Computed values

* short-circuited W(110)/Hf$_{0.5}$Zr$_{0.5}$O$_2$(001)/W(110) capacitor with a polar Pca2_1 film, 8 cation planes thick, ordered alloy, bcc W strained to fit the film, single domain, polarization counted from cubic fluorite, with Ge in place of all the outermost cations at its top interface, polarized toward the top interface: r²SCAN+rVV10 (remark: not checked against measurements; an interface reacted) out-of-plane electric field in the film (negative if it opposes the polarization) -0.7 MV/cm